Simulation summary

Formula	Space group	Theory	Calculated electronic band gap [eV]	experiment
CuHgO2	No. 88	r2SCAN+U	1.15	-
V2MoSe6	No. 12	r2SCAN+rVV10	0.00	-
CsYSn4S10	P-1	r2SCAN+rVV10	1.74	-
Na3VO4 (sodium orthovanadate)	No. 186	DD-r2SCANH	7.97	-
MgSb2S4	No. 62	r2SCAN+rVV10	1.56	-
beta-NaFeO2-type zinc germanium nitride	-	HSE06	3.28	band gap = 3.3 eV (orthorhombic, direct)
BiScTe3	No. 62	r2SCAN+rVV10	0.94	-
MnGeSi2N5	No. 2	r2SCAN	2.00	-
BaRh2O4	Fd-3m	r2SCAN	1.52	-
La2V2Ge3	Immm	r2SCAN	0.00	-
CrHfO5	Pnma	r2SCAN+rVV10	1.67	-
BaSrBr4	P21/m	HSE06	5.57	-